- KIrP (P4/nmm, #129): r²SCAN+rVV10 mean atoms-in-molecules (AIM) basin volume for K 33.3 Å^3, mean atoms-in-molecules (AIM) basin volume for Ir 19.0 Å^3, mean atoms-in-molecules (AIM) basin volume for P 24.4 Å^3